{"compound": "ScMoGe", "space_group": "P-62m", "system": "(11-21) surface", "method": "r2SCAN", "adsorption energy of whole H2 in r2SCAN [eV]": -0.48}
{"compound": "trigonal ScCu3Al2", "space_group": "P-3m1", "method": "r2SCAN", "spin polarisation of the current, negative for the minority spin [%]": 0.00, "lowest plasma frequency of any direction [eV]": 5.17, "highest plasma frequency of any direction [eV]": 5.80, "resistivity times mean free path [10⁻¹⁶ Ω m²]": 11.7, "resistivity times mean free path, along the best axis [10⁻¹⁶ Ω m²]": 10.9, "resistivity times mean free path, along the worst axis [10⁻¹⁶ Ω m²]": 12.1}
{"compound": "orthorhombic ZrO2", "space_group": "Pca2_1", "method": "HSEsol", "energy of formation [eV/atom]": -3.68, "experiment": "ZrO2 (baddeleyite, P21/c): formation enthalpy -1100.6 kJ/mol (298 K)"}
{"compound": "(110)-oriented CsCl-type NiAl surface", "method": "RPBE", "remark": "on (110), next to Ni", "barrier to splitting gaseous H2 in RPBE [eV]": 0.52, "transition-state energy for splitting H2 in RPBE [eV]": 0.52}
{"compound": "(010)-oriented orthorhombic UCoNi surface", "space_group": "Imma", "method": "r2SCAN", "surface energy [J/m2]": 2.07}
{"compound": "monoclinic Sn5Te7", "space_group": "C2/m", "system": "point defect Br_i", "method": "r2SCAN+rVV10", "remark": "for that concentration alone, with the framework broken", "binding energy of one added Br atom [eV]": 0.09}
{"compound": "rhombohedral NdYTe2", "space_group": "R3m", "method": "r2SCAN+rVV10", "remark": "4f moments left out", "net moment [μB/atom]": 0.00}
{"compound": "(001)-oriented tetragonal ordered Mg0.6Hg0.4Se surface", "space_group": "I-4m2", "method": "band alignment in G0W0 (on r2SCAN's bands)", "ionisation energy by G0W0 at the most stable face [eV]": 6.51, "electron affinity by G0W0 [eV]": 4.80}
{"compound": "monoclinic AgCuCdSiSe4", "space_group": "Pc", "method": "r2SCAN", "energy of formation [eV/atom]": -0.46}
{"compound": "A15 Ta", "method": "r2SCAN+rVV10", "calculated band gap [eV]": 0.00, "experiment": "Ta (phase not stated): band gap 0 eV (a metal, no gap)"}
{"compound": "tetragonal Ag2ZnSiTe4", "space_group": "I-4", "method": "DD-r2SCANH with spin-orbit coupling", "calculated band gap [eV]": 1.48}
{"compound": "NiTiTeO6", "space_group": "P-31c", "system": "(0001) surface", "method": "r2SCAN+U", "ionization energy [eV]": 7.26}